Task: estimate the PBEsol on rescaled r2SCAN geometries result for a single C atom inserted into amorphous Ta₇₅Si₂₅ (averaged over structural models, ZPE neglected) (remark: not checked against measurements; the glass itself settled at a site, which makes this unsure; a most stable site has a host atom moved to another place, and a lower one may have been missed; a learned potential made the glass).
Answer: ΔE_sol per atom at the most stable site, referenced to diamond -1.72 eV